Computed values

[r2SCAN-L] HfZrO4 [Cmmm], +1% biaxial strain in the (100) plane: volume = 12.9 Å³ per atom
[TPSS] Ti4N2PSe [P-6m2]: density of states within about 0.2 eV of the Fermi level = 0.386 states/eV per atom
[GGA-PBEsol] BaCd₂C₃N₆ [C2/m, No. 12]: hole mass (harmonic mean over directions) = 0.918 m_e, shear modulus (Hill average) = 19.96 GPa, Young's modulus (Hill average) = 55.15 GPa, highest zone-centre vibration of the computed cell = 2040 cm⁻¹, energy of mixing from CdCN2 and BaCN2 in the R-3m structure = 8.817 meV/atom, Poisson's ratio (Hill average) = 0.382
[HSE] InGa2B2Bi5 [R3m], on the lattice of InGa2B2Sb5: calculated band gap = 0.00 eV
[PET-OMAD-S (machine-learned potential)] ZrTiAu₈ intermetallic [P4/m, No. 83]: formation energy = -0.40 eV per atom
[r²SCAN] Ta₂NiAl₃ intermetallic [P6₃/mmc, No. 194], pressurized to 5 GPa: lattice constant a = 5.042 Å, lattice constant c = 7.741 Å, density = 9.772 g/cm³, mean distance to the nearest neighbour = 2.557 Å, shortest distance from Ta to its first shell of neighbours = 2.817 Å, longest distance from Ta to its first shell of neighbours = 3.096 Å
[PET-OMAD-S (machine-learned potential)] Ag2AuSbTe4 [I-42m] (remark: without LO-TO splitting): highest zone-center phonon frequency = 162 cm⁻¹
[rVV10] InGa₂AlSb₄ (indium gallium aluminum antimonide) [I4̄2m, No. 121]: formation energy = -0.13 eV per atom
[r²SCAN] CoGa₂Se₄ (cobalt gallium selenide) [I4̄2m, No. 121], -1.5% biaxial strain parallel to (001): volume = 23.4 Å³ per atom
[GGA-PBEsol] Sr₂ScRuO₆ (strontium scandium ruthenium oxide) [Fm3̄m, No. 225] (remark: not the ground state; without LO-TO splitting): highest zone-center phonon frequency = 819 cm⁻¹
[HSE12] Ti₂GeO [R3m, No. 160]: calculated band gap = 0.00 eV
[LDA] In₆TeS₅ [Cm, No. 8] (remark: doubtful: it includes the strain energy of another functional's geometry): energy of mixing from InTe and InS in the R-3m structure = 11.51 meV/atom
[PBEsol+DMFT] MnCu intermetallic [P4/mmm, No. 123], cell parameters taken from MnPd: largest lasting moment of a d shell in the paramagnet = 3.726 μB, largest instantaneous moment of a d shell = 3.830 μB
[GGA-PBEsol] TlPbGaH6 [P3m1] (remark: without LO-TO splitting): highest zone-center phonon frequency = 1475 cm⁻¹
[r²SCAN] GaAl6N3As4 [R3m], on the lattice of GaAl6N3P4: mean distance to the nearest neighbour = 2.087 Å, mean distance from the As site to its 4 nearest neighbours = 2.310 Å
[DSH] LaHAt₂ [P6₃/mmc, No. 194]: calculated smallest direct gap = 4.255 eV